Calculated properties

Within r²SCAN on r²SCAN+rVV10 geometries, a surface Mo atom (bonded to 10 Mo, and to O of the adsorbate; 0.1 Å above the adsorbate-free surface's top heavy atom; one of 3 alike) beside reacted RuO4 (split into ORu (on Mo) and 3 × O (on Mo)) on adsorbate-free Mo(110) (coverage 0.89 × 10¹⁴ cm⁻²) (remark: other products may be lower) is found to have a ground-state QTAIM charge of Mo of 0.28 e, a Bader charge on Mo in the core-hole state, including the charge of the hole of -0.14 e and a highest minus lowest initial-state Mo 3d5/2 core-level shift (CLS) among like atoms of 0.13 eV.